Calculated properties

face-centered cubic Pt, under biaxial strain of -0.5% in the (001) plane by MEAM (force field) => strain energy 0.612 meV/atom, average in-plane stress (tensile positive) -1.323 GPa
tin lead silicide Sn₂PbSi [Pmm2], lattice fixed to that of Sn₂GeSi by TPSS => theoretical E_g 0.00 eV
TiGeSi₄N₈ [Pm] by PET-MAD-S 1.6 (machine-learned potential) => softest optical mode frequency at q = 0 (negative if unstable) 130.2 1/cm
manganese iron gallium fluoride MnFeGa₂F₁₀ [C2/m], under biaxial strain of -1.5% in the (001) plane by MACE-MPA-0 (machine-learned potential) => cell volume per atom 13.4 Å³ per atom
Pb₂SeCTe₅ [P3m1] by rev-vdW-DF2 => volumetric mass density 7.352 g/cm3, average nearest-neighbour interatomic distance 2.896 Å, a-axis lattice constant 4.156 Å, c 17.26 Å
iridium palladium silicide IrPdSi₂ [Pmn2₁], (001) plane strained biaxially by +3%, remaining dimensions unchanged by PET-MAD-S 1.6 (machine-learned potential) => strain energy 30.75 meV/atom, average in-plane stress (tensile positive) 10.60 GPa
wurtzite InSb [P63mc], +1% biaxial strain in the (11-20) plane, other dimensions held by PBE+D3(BJ) => strain energy 1.927 meV/atom, average in-plane stress (tensile positive) 0.923 GPa
ZnSiN2 [R3m] by LDA => softest optical mode frequency at q = 0 (negative if unstable) 164.0 1/cm